Calculated properties

Calculations on solid Mn(C5H4I)(CO)3 (C5H4I has SMILES Ic1cc[cH-]c1) (crystal type: molecular, space group: P212121, formula units per primitive cell: 4) with rev-vdW-DF2 yield a ⟨Mn–C⟩ of 2.009 angstrom, a nearest I–O distance between neighboring molecules of 3.17 angstrom, a nearest O–H distance between neighboring molecules of 2.46 angstrom, a nearest C–H distance between neighboring molecules of 2.90 angstrom and a nearest Mn–C distance between neighboring molecules of 4.14 angstrom.